V2MoB6 (space group R-3m, rhombohedral) by PBE => average volume per atom 8.3 Å^3/atom